Calculated properties

* amorphous ternary oxide containing indium and zinc in a mole ratio of 1 to 1, O atom (bonded to 1 In and 2 Zn; 2.92 Å from the defect) at an O vacancy holding one H (charge +1; as H on metal; the missing O was bonded to 1 In and 2 Zn; nearest metals Zn at 1.8 Å, In at 2.1 Å, Zn at 2.4 Å, Zn at 3.4 Å and Zn at 3.5 Å): HSE06 on r2SCAN geometries (remark: such values missed their lab check; a learned potential made the glass; the structure isn't a minimum in HSE06) ¹⁷O quadrupole coupling C_Q (eQV_zz/h) 4.75 MHz
* pair of neutral Ni atoms in vacuum, lowest electronic state found, head-on collision, by centre-of-mass energy: scalar-relativistic CCSD(T) (remark: not checked against measurements; a point of its curve is missing; less sure, as one determinant describes the pair poorly) classical turning point at 1 eV 1.652 Å
* V_Al near the Al2O3/Al0.25Ga0.75N(0001) interface, 6.0 Å into the Al0.25Ga0.75N from interface 1, the Ga face, (0001), of Al0.25Ga0.75N against Al2O3, at a site bonded to 4 N: TASK (remark: one site in one model; the defect moves or rebonds away from this site; the same calculation in HSE06 missed its lab check) Hubbard U of the defect level, U_eff, with q = +3 as the middle charge state 1.02 eV
* gaseous VEt3(OH)⁻, triplet, anion of: triethyl(hydroxo)vanadium: ωB97X-D3(BJ) distance from the vanadium centre to a ligand carbon atom 2.112 Å, V–O distance 1.889 Å, smallest angle between two V–C bonds at the same V atom 105 °, maximum C–V–C valence angle 108 °, smallest ∠(C–V–O) 109 °, widest angle at vanadium between V–C and V–O bonds 115 °
* Cl-covered Ge(111), reaction P(SiH3)3(g) + Cl* → P(SiH3)2* + SiH3Cl(g) (exchange with a surface group; the two bonds swap partners) at a surface Ge atom, 1.25 nm² cell: RPBE//r2SCAN+rVV10 (remark: not checked against measurements) adsorption energy prior to reaction, negative for binding 0.18 eV, reaction energy ΔE, separated reactants → separated products 0.80 eV, energy of reaction from isolated reactants to adsorbed products, before any product desorbs 0.95 eV, desorption energy E_des (gaseous product) -0.15 eV
* nickel (Ni) (Fm-3m), free-standing 1.1 nm thick (110) film, 9 atomic layers, 300 K, current along [1-10]: PBEsol (remark: not checked against measurements) conductance per unit width in the ballistic limit (Fermi energy shifted by -0.2 eV) 19.8 G₀/nm, conductance per unit width in the ballistic limit (Fermi energy shifted by -0.1 eV) 20.3 G₀/nm, conductance per unit width in the ballistic limit (Fermi energy shifted by +0.1 eV) 24.2 G₀/nm, conductance per unit width in the ballistic limit (Fermi energy shifted by +0.2 eV) 22.5 G₀/nm
* GaAlAs2 (P-4m2) doped with cadmium to 3.4×10²⁰ cm⁻³ (3.12% of the aluminum sites), ordered alloy, periodic array of neutral dopants, at the undoped r2SCAN lattice, site symmetry -42m: r²SCAN (remark: not checked against measurements) average distance from Cd to its nearest neighbors 2.580 Å, Cd offset from the regular lattice position 0.00 Å, mean NN distance d_NN of the replaced atom (undoped host) 2.454 Å
* amorphous 2:1:3 indium-gallium-zinc oxide, hydroxyl's O at interstitial H (charge +1): LAK ΔSCF on r2SCAN geometries (remark: a learned potential made the glass; without the cell's charged background, about 0.2 eV higher per unit of positive charge; some sites include a lasting rearrangement of the glass) relative O 1s binding energy (O mean in the defect-free film set to zero), mean across the 5 sites with 1 In + 2 Zn coordination 1.39 eV, mean shift in O 1s core-electron binding energy (ΔCEBE) across the 5 sites whose first coordination shell is 3 Zn, measured from the O average in the defect-free film 1.73 eV
* the gas-phase protolysis Pt(MeCp)(CH3)3 + CH3SH → Pt(CH3S)(MeCp)(CH3)2 + CH4: PBE0-D3(BJ)//ωB97X-D3(BJ) (remark: the same calculation in ωB97M-V missed its lab check on activation energies) activation enthalpy at 298 K relative to the separated reactants on the singlet surface 111.2 kJ/mol
* Al(CH3)3Cl* + Cu* ⟶ Al(CH3)2Cl* + Cu(CH3)* on the mixed Al-Cu termination of the η2 phase of CuAl, (001) with axes b < c < a: harmonic transition-state theory on r2SCAN+rVV10//rev-vdW-DF2 (remark: the same calculation in rev-vdW-DF2 missed its lab check on barriers) common logarithm of the rate constant of the forward reaction in s⁻¹ per site, at 200 °C and unit coverages 7.8, common logarithm of the rate constant of the forward reaction in s⁻¹ per site, at 300 °C and unit coverages 8.9, common logarithm of the rate constant of the forward reaction in s⁻¹ per site, at 400 °C and unit coverages 9.7, log10 of the reverse reaction rate per site in s⁻¹ at unit coverages and 300 °C 0.0
* clean InP(110) surface, Cl atom (in Cl3Si; bonded to Si; Cl-Si 2.06 Å; one of 2 alike) of the adsorbed product of the step Si2Cl6 → SiCl3* + SiCl3* (SiCl3 = trichlorosilyl), coverage 0.68 per nm²: PBEsol ΔSCF on r2SCAN+rVV10 geometries (remark: its lab check passed, but had no case like this; the product may have lower forms) BE(Cl 2p3/2) relative to E_vac of the surface prior to adsorption (single-line experimental calibration) 204.32 eV
* molybdenum phosphide (MoP) (P-6m2), free-standing 1.13 nm thick (11-20) film, 7 atomic layers, with 5.6 F atoms/nm² adsorbed in an ordered layer on the top face: r²SCAN (remark: magnetic here, unlike the bulk, perhaps spuriously) adsorption height of F relative to the highest film atom 1.56 Å, shortest F–Mo adsorbate–substrate distance 1.88 Å
* gas-phase ligand exchange TiH2CpCl + SiH4 → TiH3Cp + SiH3Cl: r2SCAN-D4//ωB97X-D3(BJ) (remark: not checked against measurements) Δ_rH(298 K) 139.0 kJ/mol
* thermal ALD of Cu on Cu(111) from Cu(P(CH3)3)Cp, then O2, then H2, doses: 10 Pa for 2 s then 100 Pa for 10 s then 100 Pa for 10 s, with 5 s purges: a mean-field microkinetic model on RPBE//rev-vdW-DF2 (worse than guessing on published processes) (remark: this model missed its lab check; the precursor already loosens a ligand as it lands; the model has no sink for the precursor's carbon, so any that stays limits growth; saturation is unsure, as dense layers rebuild the surface; no growth of Cu; that may be false, as this functional puts deposition too far uphill) net number of Cu atoms deposited per unit area per cycle at 300 °C 0.0093 atoms/nm², net number of Cu atoms deposited per unit area per cycle at 400 °C 0.0098 atoms/nm²
* glassy In2O3, In atom (bonded to 5 O; 2.83 Å from the defect) at an O vacancy (charge +2; the missing O was bonded to 3 In; nearest metals In at 2.1 Å, In at 2.2 Å, In at 2.4 Å, In at 2.8 Å and In at 3.3 Å): LAK on r2SCAN geometries (remark: such values missed their lab check, which had only other elements; a learned potential made the glass) ¹¹⁵In nuclear quadrupole coupling constant (C_Q) -164 MHz
* oxygen vacancy near the interface between amorphous Al2O3 and ZnO(11-20), 5.6 Å into the ZnO from interface 2, at a site bonded to 4 Zn: HSE06 (remark: one site in one model; this method missed its lab check) ε(+2/0) − E_VBM, ZnO 1.65 eV, CTL (+2/0) depth below the ZnO CBM 0.88 eV, +2/0 CTL referenced to the VBM of amorphous Al2O3 2.21 eV, E_C − E_t (+2/0, a-Al2O3) 3.23 eV